First-principles data

## La$_3$YIn$_4$ (#123)
r²SCAN results
N(E) within ~0.4 eV of E$_F$: 0.615 states/eV per atom

## TaPt2Se5Te (Cm)
r2SCAN+rVV10 results
N(E) within ~0.4 eV of E$_F$: 0.282 states/eV per atom

## Ba3LaO4 (P-1), N substituting for O (next to 4 Ba and 2 La), 1 in 16
r²SCAN results
N(E) within ~0.4 eV of E$_F$: 0.202 states/eV per atom

## K$_8$Na$_3$Tl$_{13}$ (#166), neutral K vacancy (12-fold site), 24 atoms/cell
r2SCAN+SOC results
N(E) within ~0.4 eV of E$_F$: 0.368 states/eV per atom

## Ba$_4$IrS$_6$ (#167)
r²SCAN results
remark: doubtful: the average over energy may be far from the value at the Fermi level itself, and can even change the other way
N(E) within ~0.4 eV of E$_F$: 0.591 states/eV per atom

## CaCu$_7$O$_{12}$ (#204), neutral C interstitial, 40 atoms/cell
SOGGA results
N(E) within ~0.4 eV of E$_F$: 0.440 states/eV per atom

## Y$_2$PdAg (#123), neutral Pd vacancy, 32 atoms/cell
r2SCAN+SOC results
N(E) within ~0.4 eV of E$_F$: 0.693 states/eV per atom

## Hf5VC2N4 (P3m1)
r2SCAN+D3(BJ)-ATM results
N(E) within ~0.4 eV of E$_F$: 0.324 states/eV per atom

## HfFeB$_4$ (#65), neutral C interstitial, 24 atoms/cell
HSEsol results
N(E) within ~0.4 eV of E$_F$: 0.241 states/eV per atom

## La$_6$CuAuAl$_6$Si$_4$ (#189)
r²SCAN results
N(E) within ~0.4 eV of E$_F$: 0.441 states/eV per atom
ΔH$_{mix}$ relative to La$_3$CuAl$_3$Si$_2$ (P$\bar{6}$2m) and La$_3$AuAl$_3$Si$_2$ (P$\bar{6}$2m): -1.646 meV per atom

## Y$_8$Pt$_3$PSe$_4$ (#166), neutral native Pt interstitial, 32 atoms/cell
HSE06 results
N(E) within ~0.4 eV of E$_F$: 0.475 states/eV per atom

## La$_2$Sb (#129)
mTASK results
remark: doubtful: the run may have ended in a false, metastable or unconverged electronic or spin state
N(E) within ~0.4 eV of E$_F$: 0.792 states/eV per atom

## La$_8$Al$_2$Ge (#12)
HSE06 results
N(E) within ~0.4 eV of E$_F$: 0.793 states/eV per atom

## Ni$_2$Ge (#194), Pd substitutional on Ni (11-fold site), site fraction 1/24
r2SCAN-L results
N(E) within ~0.4 eV of E$_F$: 0.576 states/eV per atom

## YSi$_3$ (#139), Ca substitutional on Y (17-fold site), site fraction 1/8
HSEsol results
N(E) within ~0.4 eV of E$_F$: 0.279 states/eV per atom

## IrRh$_6$Co$_7$ (#156)
optB86b-vdW results
N(E) within ~0.4 eV of E$_F$: 1.312 states/eV per atom
electron spin polarization in an energy window around E$_F$: -7.06 %
largest single-site spin moment (m$_{max}$): 1.767 μB

## Y$_2$PtNiC (#123), Au substitutional on Ni, site fraction 1/6
PBEsol results
N(E) within ~0.4 eV of E$_F$: 0.501 states/eV per atom

## SrCu4As2 (P42/mnm), neutral As interstitial, 28-atom cell
r²SCAN results
N(E) within ~0.4 eV of E$_F$: 0.262 states/eV per atom

## Y$_4$GeBiSe$_2$ (#10), neutral C interstitial, 32 atoms/cell
HSE06 results
N(E) within ~0.4 eV of E$_F$: 0.250 states/eV per atom

## TiTaRu4Al2 (P4/mmm), neutral Ti vacancy, 32-atom cell
PBEsol results
N(E) within ~0.4 eV of E$_F$: 0.665 states/eV per atom

## SrRh$_6$As$_4$ (#187)
HSE06 results
N(E) within ~0.4 eV of E$_F$: 0.361 states/eV per atom

## Mn7Co (Fm-3m), Ga substituting for Co, 1 in 4
mBEEF results
remark: doubtful
N(E) within ~0.4 eV of E$_F$: 0.633 states/eV per atom
electron spin polarization in an energy window around E$_F$: -27.64 %
net spin magnetisation per cell: 9.024 μB
largest single-site spin moment (m$_{max}$): 2.630 μB

## Ca$_2$LaAlN (#10), Fe substitutional on Al, site fraction 1/6
HSE06 results
remark: doubtful: the cell isn't fully relaxed
N(E) within ~0.4 eV of E$_F$: 0.524 states/eV per atom
electron spin polarization in an energy window around E$_F$: 11.24 %
net spin magnetisation per cell: 2.65 μB
largest single-site spin moment (m$_{max}$): 3.236 μB

## Hf3ZrC2Sn2 (P3m1), neutral C vacancy (next to 6 Hf), 32-atom cell
r2SCAN+SOC results
N(E) within ~0.4 eV of E$_F$: 0.410 states/eV per atom

## Pt5Se6Te4 (P-3m1), Nb substituting for Pt (next to 3 Se and 3 Te), 1 in 20
LDA results
N(E) within ~0.4 eV of E$_F$: 0.394 states/eV per atom

## Pd$_6$SnSb$_2$ (#189)
r2SCAN+SOC results
remark: doubtful
N(E) within ~0.4 eV of E$_F$: 0.364 states/eV per atom

## stannite Cu$_2$MnSnSe$_4$
AM05 results
N(E) within ~0.4 eV of E$_F$: 0.171 states/eV per atom
electron spin polarization in an energy window around E$_F$: 20.06 %
largest single-site spin moment (m$_{max}$): 4.467 μB

## Mg$_5$Al$_9$ (#166)
optB86b-vdW results
N(E) within ~0.4 eV of E$_F$: 0.416 states/eV per atom

## Ni$_5$Si$_3$ (#193), vanadium substitutional on Ni (8-fold site), site fraction 1/20
PBEsol results
N(E) within ~0.4 eV of E$_F$: 0.397 states/eV per atom

## BaTiBi$_3$ (#194)
PBEsol results
N(E) within ~0.4 eV of E$_F$: 0.649 states/eV per atom

## RuBr3 (P63/mcm), neutral Br interstitial, 24-atom cell
BEEF-vdW results
N(E) within ~0.4 eV of E$_F$: 0.624 states/eV per atom

## Ca$_3$Pd$_7$Ag$_2$ (#12), neutral Pd vacancy (6-fold site), 36 atoms/cell
PBEsol results
remark: doubtful: it relaxed to a cell whose proportions differ from the given one's by over 8%
N(E) within ~0.4 eV of E$_F$: 0.436 states/eV per atom